1. thermal ALD growth of Ir on Ir(111) with the (η⁵-C5H5)Ir(CO)2 half-cycle followed by the H2O2 half-cycle, doses: 10 Pa for 2 s then 100 Pa for 10 s, with 5 s purges: a mean-field microkinetic model on optB88-vdW//rev-vdW-DF2 (worse than guessing on published processes) (remark: this model missed its lab check; the precursor already loosens a ligand as it lands; the model has no sink for the precursor's carbon, so any that stays limits growth; self-limited growth; the outcome rests on a by-product's vapour pressure, which is very unsure) net GPC (Ir, 400 °C) 2.4 atoms/nm²